Calculated properties

the gas-phase reaction AlH2Ph → AlH + C6H6 by PBE0-D3(BJ) (remark: not checked against measurements) => enthalpy of activation, ΔH‡, at T = 298 K for one step 279.2 kJ/mol, STS − S_reactants at 298 K and 1 bar, single step 11 J/(mol K)
gas-phase reaction BiH2Et → BiH + C2H6 by ωB97M-V//PBE0-D3(BJ) (remark: not checked against measurements; a structure keeps a stray imaginary mode; the products need a change of spin) => enthalpy of activation, ΔH‡, at T = 298 K for one step 148.4 kJ/mol, single-step Gibbs free energy barrier at 298 K and 1 bar 146 kJ/mol, single-step Gibbs free energy barrier at 500 K and 1 bar 145 kJ/mol, single-step Gibbs free energy barrier at 700 K and 1 bar 145 kJ/mol
gas-phase reaction Si2Cl6 → SiCl4 + SiCl2 by ωB97M(2)//PBE0-D3(BJ) (remark: the same calculation in ωB97M-V missed its lab check on main-group barriers) => ΔH‡ at 298 K for one step 195.4 kJ/mol
gas-phase reaction Ge(NEtMe)4 + NH3 → Ge(NH2)(NEtMe)3 + HNEtMe by ωB97M(2)//PBE0-D3(BJ) (remark: not checked against measurements; the barrier from the reactants' complex may be much higher) => single-step enthalpy of the transition state relative to separated reactants at 298 K 134.5 kJ/mol
MoCl5 + CH3OH → Mo(CH3O)Cl4 + HCl (gas-phase protonolysis) by PBE0-D3(BJ)//ωB97X-D3(BJ) (remark: the same calculation in ωB97M-V missed its lab check on activation energies) => activation enthalpy at 298 K relative to the separated reactants on the doublet surface -4.2 kJ/mol
the gas-phase reaction TaCl5 + SiH4 → TaHCl4 + SiH3Cl by ωB97M-V//PBE0-D3(BJ) (remark: not checked against measurements) => single-step enthalpy of the transition state relative to separated reactants at 298 K 72.3 kJ/mol, one-step Gibbs free energy barrier at 298 K and 1 bar relative to the separated reactants 112 kJ/mol, one-step Gibbs free energy barrier at 500 K and 1 bar relative to the separated reactants 141 kJ/mol, one-step Gibbs free energy barrier at 700 K and 1 bar relative to the separated reactants 169 kJ/mol
the gas-phase reaction HfCp2Cl2 + C6H5OH → Hf(OC6H5)CpCl2 + CpH, second reactant: a molecular model of a phenolic hydroxyl; surface modeled: an oxidised carbon mask, or a resist by PBE0-D3(BJ)//ωB97X-D3(BJ) (remark: not checked against measurements; part of the path wasn't followed, so the barrier may be higher) => ΔH‡ (298 K, singlet path, vs. separated reactants) 60.3 kJ/mol
gas-phase ligand exchange MoH2Cp2 + Al(CH3)2Cl → MoHCp2Cl + AlH(CH3)2 by r²SCAN-D4//ωB97X-D3(BJ) (remark: not checked against measurements; the saddle lies below the separated products) => ΔH‡ (298 K, singlet path, vs. separated reactants) 85.7 kJ/mol
gas-phase reaction Pt(MeCp)Me3 + H2O → PtMe3(OH) + MeCpH by ωB97M-V//PBE0-D3(BJ) (remark: not checked against measurements; the saddle lies below the separated products; the barrier from the reactants' complex may be much higher) => single-step enthalpy of the transition state relative to separated reactants at 298 K 98.8 kJ/mol, one-step Gibbs free energy barrier at 298 K and 1 bar relative to the separated reactants 147 kJ/mol, one-step Gibbs free energy barrier at 500 K and 1 bar relative to the separated reactants 180 kJ/mol, one-step Gibbs free energy barrier at 700 K and 1 bar relative to the separated reactants 213 kJ/mol
gas-phase reaction Ta(OMe)5 + HF → TaF(OMe)4 + MeOH by ωB97M(2)//PBE0-D3(BJ) (remark: not checked against measurements; the reactants first form a complex; a lower saddle may have been missed; the barrier from the reactants' complex may be much higher) => single-step enthalpy of the transition state relative to separated reactants at 298 K -35.3 kJ/mol
gas-phase reaction Al(N(CH3)2)2(iPr-amd) → Al(CH3CH(CH2)NC(CH3)NCH(CH3)CH3)(N(CH3)2) + HN(CH3)2, iPr-amd: N,N'-diisopropylacetamidinate by ωB97M-V//PBE0-D3(BJ) (remark: this method missed its lab check on main-group barriers) => ΔH‡ at 298 K for one step 213.9 kJ/mol
the gas-phase abstraction CuI + H → Cu + HI by PW6B95-D3(BJ)//ωB97X-D3(BJ) (remark: the same calculation in ωB97M-V missed its lab check on activation energies; the saddle lies below the separated products) => activation enthalpy at 298 K relative to the separated reactants on the doublet surface -54.8 kJ/mol
gas-phase reaction AsCl3 + NH3 → AsCl2(NH2) + HCl by r²SCAN-D4//PBE0-D3(BJ) (remark: not checked against measurements; the saddle lies below the separated products; the barrier from the reactants' complex may be much higher) => single-step enthalpy of the transition state relative to separated reactants at 298 K 21.2 kJ/mol
gas-phase reaction Sc(Me-amd)3 → Sc(CH3NC(CH2)NCH3)(Me-amd) + HMe-amd, HMe-amd: N,N'-dimethylacetamidine, Me-amd: N,N'-dimethylacetamidinate by RPBE//PBE0-D3(BJ) (remark: the same calculation in ωB97M-V missed its lab check on main-group barriers; the saddle lies below the separated products) => ΔH‡ at 298 K for one step 174.9 kJ/mol
gas-phase reaction BiPh3 + H2O → BiPh2(OH) + C6H6 by ωB97M-V//PBE0-D3(BJ) (remark: not checked against measurements; the barrier from the reactants' complex may be much higher) => single-step enthalpy of the transition state relative to separated reactants at 298 K 136.9 kJ/mol, one-step Gibbs free energy barrier at 298 K and 1 bar relative to the separated reactants 182 kJ/mol, one-step Gibbs free energy barrier at 500 K and 1 bar relative to the separated reactants 213 kJ/mol, one-step Gibbs free energy barrier at 700 K and 1 bar relative to the separated reactants 243 kJ/mol
the gas-phase abstraction InF3 + H → InF2 + HF by r²SCAN-D4//ωB97X-D3(BJ) (remark: the same calculation in ωB97M-V missed its lab check on activation energies) => activation enthalpy at 298 K relative to the separated reactants on the doublet surface -24.9 kJ/mol
gas-phase reaction SeH2 + NH3 → SeH(NH2) + H2 by r²SCAN-D4//PBE0-D3(BJ) (remark: not checked against measurements; the barrier from the reactants' complex may be much higher) => single-step enthalpy of the transition state relative to separated reactants at 298 K 282.1 kJ/mol
gas-phase reaction GaH2(SiH3) → GaH + SiH4 by ωB97M(2)//PBE0-D3(BJ) (remark: not checked against measurements) => enthalpy of activation, ΔH‡, at T = 298 K for one step 159.2 kJ/mol
gas-phase reaction MoOCl4 + cyclo[CH2SiH2CH2SiH2] → MoO(CH2SiH2CH2SiH2Cl)Cl3, second reactant: a molecular model of a carbosilane ring of two Si; surface modeled: a low-k organosilicate by PW6B95-D3(BJ)//ωB97X-D3(BJ) (ωB97X-V for some structures) (remark: not checked against measurements) => ΔH‡ (298 K, singlet path, vs. separated reactants) 97.1 kJ/mol
gas-phase reaction Al(CH3CH(CH3)O)(CH3)2 + SiH(NH2)3 → AlH(CH3CH(CH3)O)(CH3) + Si(CH3)(NH2)3, second reactant: a molecular model of a hydride on nitride; surface modeled: silicon nitride by r²SCAN-D4//ωB97X-D3(BJ) (remark: not checked against measurements; another of the model's groups binds in the highest saddle, which may lie too low) => ΔH‡ (298 K, singlet path, vs. separated reactants) 31.3 kJ/mol
gas-phase abstraction reaction of NbI5 with CH3 to give NbI4 and CH3I by ωB97M-V//ωB97X-D3(BJ) (remark: this method missed its lab check on activation energies) => activation enthalpy at 298 K relative to the separated reactants on the doublet surface -1.0 kJ/mol
the gas-phase reaction HfCp2(OiPr)2 → HfCp2H(OiPr) + Me2CO by ωB97M(2)//PBE0-D3(BJ) (remark: not checked against measurements) => enthalpy of activation, ΔH‡, at T = 298 K for one step 209.8 kJ/mol
the gas-phase reaction AlCl3 + H2S → AlCl2(SH) + HCl by r²SCAN-D4//ωB97M-V (remark: not checked against measurements; the saddle lies below the separated products; the barrier from the reactants' complex may be much higher) => single-step enthalpy of the transition state relative to separated reactants at 298 K -5.5 kJ/mol
gas-phase reaction WCl5 + SiH(OSiH3)3 → WHCl4 + SiCl(OSiH3)3, second reactant: a molecular model of a hydride; surface modeled: silica by PW6B95-D3(BJ)//ωB97X-D3(BJ) (remark: not checked against measurements; strong spin-orbit coupling is left out) => activation enthalpy at 298 K relative to the separated reactants on the doublet surface 28.3 kJ/mol
the gas-phase reaction NiHF → Ni + HF by ωB97M-V//PBE0-D3(BJ) (remark: not checked against measurements) => enthalpy of activation, ΔH‡, at T = 298 K for one step 198.4 kJ/mol, single-step Gibbs free energy barrier at 298 K and 1 bar 198 kJ/mol, single-step Gibbs free energy barrier at 500 K and 1 bar 198 kJ/mol, single-step Gibbs free energy barrier at 700 K and 1 bar 199 kJ/mol
gas-phase reaction Se(NHMe)2 → SeH(NHMe) + HN=CH2 by CCSD(T)//PBE0-D3(BJ) (remark: not checked against measurements) => enthalpy of activation, ΔH‡, at T = 298 K for one step 201.9 kJ/mol
the gas-phase reaction Ba(OEt)2 → Ba(OH)(OEt) + C2H4 by CCSD(T)//PBE0-D3(BJ) (remark: not checked against measurements) => enthalpy of activation, ΔH‡, at T = 298 K for one step 249.0 kJ/mol
the gas-phase reaction SnH3(SiMe3) → SnH2 + SiHMe3 by ωB97M-V//PBE0-D3(BJ) (remark: not checked against measurements) => enthalpy of activation, ΔH‡, at T = 298 K for one step 124.2 kJ/mol, single-step Gibbs free energy barrier at 298 K and 1 bar 125 kJ/mol, single-step Gibbs free energy barrier at 500 K and 1 bar 126 kJ/mol, single-step Gibbs free energy barrier at 700 K and 1 bar 126 kJ/mol
gas-phase reaction InMe2(dmp) + NH3 → InMe2(NH2) + NMe2Pr, dmp: 3-dimethylaminopropyl by r²SCAN-D4//PBE0-D3(BJ) (remark: not checked against measurements; the barrier from the reactants' complex may be much higher) => single-step enthalpy of the transition state relative to separated reactants at 298 K 92.7 kJ/mol
bimolecular oxidative-addition reaction between Rh(CH2CHCH2)(CO)2(g) and SiH2Cl2(g) producing Rh(CH2CHCH2)(SiH2Cl)Cl(CO)2(g) by ωB97M-V//ωB97X-D3(BJ) (remark: this method missed its lab check on activation energies) => ΔH‡ (298 K, singlet path, vs. separated reactants) 67.0 kJ/mol
gas-phase reaction Hf(NMe2)4 + H2O → Hf(NMe2)3(OH) + HNMe2 by PBE0-D3(BJ) (remark: not checked against measurements; the reactants first form a complex; the barrier from the reactants' complex may be much higher) => single-step enthalpy of the transition state relative to separated reactants at 298 K -28.4 kJ/mol, S(TS) − ΣS(separated reactants) at 298 K and 1 bar, one step -164 J/(mol K)
the gas-phase reaction Si(CH3)2(N(CH3)2)2 + Si(OCH3)(OSiH3)3 → Si(CH3)2(OCH3)(N(CH3)2) + Si(OSiH3)3(N(CH3)2), second reactant: a molecular model of a methoxy group; surface modeled: silica by ωB97M-V//ωB97X-D3(BJ) (remark: not checked against measurements; part of the path wasn't followed, so the barrier may be higher) => ΔH‡ (298 K, singlet path, vs. separated reactants) 62.1 kJ/mol